Computed values

* La$_2$CuZn$_3$ (space group No. 25): r²SCAN optical reflectivity R at 450 nm 54 %, optical reflectivity R at 550 nm 64 %, optical reflectivity R at 633 nm 65 %, optical reflectivity R at 650 nm 66 %
* ZrPt$_7$Si$_2$ (space group No. 139): r²SCAN optical reflectivity R at 450 nm 54 %, optical reflectivity R at 550 nm 59 %, optical reflectivity R at 633 nm 56 %, optical reflectivity R at 650 nm 55 %
* LiZr$_3$Ir$_4$ (space group No. 139): r²SCAN optical reflectivity R at 450 nm 49 %, optical reflectivity R at 550 nm 50 %, optical reflectivity R at 633 nm 56 %, optical reflectivity R at 650 nm 57 %
* MgAg$_2$In (space group No. 194): r²SCAN optical reflectivity R at 450 nm 70 %, optical reflectivity R at 550 nm 65 %, optical reflectivity R at 633 nm 67 %, optical reflectivity R at 650 nm 65 %
* BaAgSi2 (space group Cmcm): r²SCAN optical reflectivity R at 450 nm 42 %, optical reflectivity R at 550 nm 41 %, optical reflectivity R at 633 nm 44 %, optical reflectivity R at 650 nm 44 %
* Ca$_2$Au$_3$ZnSi$_4$ (space group No. 115): r²SCAN optical reflectivity R at 450 nm 48 %, optical reflectivity R at 550 nm 44 %, optical reflectivity R at 633 nm 44 %, optical reflectivity R at 650 nm 43 %
* SrWMnP2 (space group I-4m2): r²SCAN optical reflectivity R at 450 nm 40 %, optical reflectivity R at 550 nm 43 %, optical reflectivity R at 633 nm 40 %, optical reflectivity R at 650 nm 40 %
* NiPt$_3$ (space group No. 12): r²SCAN optical reflectivity R at 450 nm 67 %, optical reflectivity R at 550 nm 71 %, optical reflectivity R at 633 nm 73 %, optical reflectivity R at 650 nm 73 %
* Hf2PtGa2 (space group P4/mbm): r²SCAN optical reflectivity R at 450 nm 48 %, optical reflectivity R at 550 nm 46 %, optical reflectivity R at 633 nm 47 %, optical reflectivity R at 650 nm 48 %
* V$_2$PtN (space group No. 194): r²SCAN optical reflectivity R at 450 nm 56 %, optical reflectivity R at 550 nm 69 %, optical reflectivity R at 633 nm 65 %, optical reflectivity R at 650 nm 62 %
* SrPdAgSb$_2$ (space group No. 129): r²SCAN optical reflectivity R at 450 nm 36 %, optical reflectivity R at 550 nm 26 %, optical reflectivity R at 633 nm 39 %, optical reflectivity R at 650 nm 44 %
* ScMg$_3$Zr$_3$ (space group No. 176): r²SCAN optical reflectivity R at 450 nm 59 %, optical reflectivity R at 550 nm 57 %, optical reflectivity R at 633 nm 58 %, optical reflectivity R at 650 nm 57 %
* Ca$_4$Pt$_3$Bi$_8$ (space group No. 115): r2SCAN+rVV10 optical reflectivity R at 450 nm 46 %, optical reflectivity R at 550 nm 66 %, optical reflectivity R at 633 nm 73 %, optical reflectivity R at 650 nm 74 %
* Pt$_8$InGa$_2$ (space group No. 12): r²SCAN optical reflectivity R at 450 nm 54 %, optical reflectivity R at 550 nm 59 %, optical reflectivity R at 633 nm 61 %, optical reflectivity R at 650 nm 62 %
* Ti$_2$PtZn$_2$ (space group No. 139): r²SCAN optical reflectivity R at 450 nm 46 %, optical reflectivity R at 550 nm 52 %, optical reflectivity R at 633 nm 53 %, optical reflectivity R at 650 nm 54 %
* La6As2TeSe3 (space group C2/m): r2SCAN+rVV10 optical reflectivity R at 450 nm 24 %, optical reflectivity R at 550 nm 20 %, optical reflectivity R at 633 nm 11 %, optical reflectivity R at 650 nm 10 %
* Ti$_4$Ir$_3$Cu (space group No. 69): r²SCAN optical reflectivity R at 450 nm 46 %, optical reflectivity R at 550 nm 48 %, optical reflectivity R at 633 nm 53 %, optical reflectivity R at 650 nm 54 %
* Ca$_2$Ni$_3$SnGe (space group No. 51): r²SCAN optical reflectivity R at 450 nm 49 %, optical reflectivity R at 550 nm 54 %, optical reflectivity R at 633 nm 57 %, optical reflectivity R at 650 nm 58 %
* Mg2ZnGa3 (space group Fmmm): r²SCAN optical reflectivity R at 450 nm 84 %, optical reflectivity R at 550 nm 82 %, optical reflectivity R at 633 nm 81 %, optical reflectivity R at 650 nm 80 %
* HfTaPt$_4$ (space group No. 12): r²SCAN optical reflectivity R at 450 nm 47 %, optical reflectivity R at 550 nm 43 %, optical reflectivity R at 633 nm 42 %, optical reflectivity R at 650 nm 42 %
* MgZrPdAg (space group F-43m): r²SCAN optical reflectivity R at 450 nm 40 %, optical reflectivity R at 550 nm 47 %, optical reflectivity R at 633 nm 48 %, optical reflectivity R at 650 nm 49 %
* La$_2$Ag$_3$Al (space group No. 8): r²SCAN optical reflectivity R at 450 nm 50 %, optical reflectivity R at 550 nm 58 %, optical reflectivity R at 633 nm 61 %, optical reflectivity R at 650 nm 61 %
* Y2Pt2Ga3 (space group C2/m): r²SCAN optical reflectivity R at 450 nm 49 %, optical reflectivity R at 550 nm 51 %, optical reflectivity R at 633 nm 57 %, optical reflectivity R at 650 nm 58 %
* Sr$_2$Zn$_4$Ga$_3$Si (space group No. 115): r²SCAN optical reflectivity R at 450 nm 51 %, optical reflectivity R at 550 nm 52 %, optical reflectivity R at 633 nm 49 %, optical reflectivity R at 650 nm 50 %